First-principles data

Compound  Space group  Method  Remark  Energy of formation [eV per atom]
Mg5Ir6Al intermetallic  Immm  AM05  doubtful: it includes the strain energy of another functional's geometry  -0.3